First-principles data

DFT (LDA) run on BaFe2PAs (100) (I4mm, No. 107), slab thickness = 3.8 Å (remark: doubtful: it includes the strain energy of another functional's geometry) finished: surface energy σ = 1.55 J/m2
MACE-MPA-0 (machine-learned potential) run on CoNiB2 (100) (Pmn2_1, No. 31), slab thickness = 4.5 Å finished: surface energy σ = 2.52 J/m2